Simulation summary

We ran HISS on the •Ge≡O3 defect near the GeO₂/Ge(001) interface (3.7 Å into the amorphous GeO2 from interface 2, total charge 0, reaction: Ge-H + H′2 → Ge-H′ + HH′) (remark: one path at one site in one model; the products have a lower arrangement; not checked against measurements) and found that its energy of the final state with respect to the neutral passivated site alone and a free H₂ molecule is 0.26 eV.